Simulation summary

We ran r2SCAN on an O atom (neighbours Ga at 1.84 Å (which has 4 O), Zn at 2.03 Å (4 O), Ga at 2.11 Å (6 O), Zn at 2.26 Å (5 O); 2.31 Å from the defect) at interstitial H (charge 0; as H on metal; nearest metals Zn at 1.8 Å, Ga at 2.5 Å, Ga at 2.6 Å, Ga at 2.8 Å and Zn at 2.9 Å) in amorphous InGaZnO4 (a-InGaZnO4) (remark: a learned potential made the glass; the structure isn't a minimum in HSE06; this form is never the stable one in HSE06) and found that its one-third of the trace of the ¹⁷O hyperfine tensor is -33.7 MHz, its smallest-magnitude principal component of the oxygen-17 hyperfine interaction is -11.2 MHz, its ¹⁷O hyperfine principal value (intermediate in magnitude) is -11.5 MHz and its largest-magnitude ¹⁷O A-tensor principal component is -78.5 MHz.